DFT results

Q: What does r2SCAN give for LiPdIrF$_{6}$ in P$\bar{3}$1c?
A: The volume is 12.0 Å³ per atom.